Computed values

Calculations on Ca$_2$PdSi (P2$_1$/m) with r2SCAN yield a net spin moment of 0.0 Bohr magnetons per atom.

Calculations on Sr$_8$Cu$_3$In$_4$N$_5$ (Immm) with r2SCAN yield a net spin moment of 0.0 Bohr magnetons per atom.